When the (11-1) surface of C6H8Ag2N4O6S (space group P-1) (outermost layer H (out of HO2), subsurface CNO, 2 H, 2 O (out of HO2) and AgH, from the bulk band edges) is calculated with r2SCAN+rVV10, the valence band maximum below the vacuum level is 5.99 eV. When the (001) surface of LaPS (space group Pnma) (outermost layer S, subsurface S and La, from the bulk band edges) is calculated with HSE06 hybrid DFT, the valence band maximum below the vacuum level is 5.34 eV. When the (001) surface of Sm(NH2SO3)3·H2O (space group P-1) (outermost layer O (out of SO), subsurface a half layer of O, H, S (out of SO) and N2HO, from the bulk band edges) is calculated with r2SCAN+rVV10 (remark: 4f levels left out), the valence band maximum below the vacuum level is 8.64 eV. We ran r2SCAN meta-GGA on the (011) surface of P6Si4Sr3 (space group P21/m) (outermost layer Sr, subsurface Sr and SiP2, from the bulk band edges) and found that its valence band maximum below the vacuum level is 3.94 eV. We ran r2SCAN+rVV10 on the (30-1) surface of Cd2SeTe3Zn2 (space group C2) (outermost layer ZnTe, subsurface Cd2TeSe, from the bulk band edges) and found that its valence band maximum below the vacuum level is 5.52 eV. We ran r2SCAN meta-GGA on the (100) surface of Ca2O8Rh3 (space group C2/m) (outermost layer Ca, subsurface 4 O, from the bulk band edges) and found that its valence band maximum below the vacuum level is 4.26 eV. When the (10-1) surface of OSi2Sr6 (space group P21/c) (outermost layer Sr, subsurface Sr and Sr, from the bulk band edges) is calculated with HSE06 hybrid DFT, the valence band maximum below the vacuum level is 2.15 eV. We ran HSE06 hybrid DFT on the (310) surface of ZnV2O6 (space group Pbcn) (ending in 3 O over ZnV2, from the bulk band edges) and found that its valence band maximum below the vacuum level is 9.34 eV. We ran HSE06 hybrid DFT on the (10-10) surface of BLa3O9W (space group P63) (outermost layer 2 O, subsurface O, from the bulk band edges) and found that its valence band maximum below the vacuum level is 8.00 eV. We ran HSE06 hybrid DFT on the (001) surface of HgMgS4Zn2 (space group I-42m) (outermost layer a half layer of Zn, subsurface 2 S, from the bulk band edges) and found that its valence band maximum below the vacuum level is 6.41 eV. When the (10-1) surface of Ca5SnTe6 (space group C2/m) (outermost layer Ca5SnTe6, subsurface Ca5SnTe6, from the bulk band edges) is calculated with HSE06 hybrid DFT, the valence band maximum below the vacuum level is 4.78 eV. When the (010) surface of antiferroelectric NaCN (space group Pmmn) (ending in NaCN over NaCN, from the bulk band edges) is calculated with HSE06 hybrid DFT, the valence band maximum below the vacuum level is 7.74 eV.